Fe₂PtNi in P2/m, monoclinic was studied in MACE-MPA-0 (machine-learned potential), where its lowest zone-center optical phonon frequency (negative if imaginary) equals 77.34 cm-1.
A sheet of SnPtS₄ (ε_biax = +0.5% in plane) was studied in GGA-PBE, where its electron affinity (EA) equals 4.92 eV.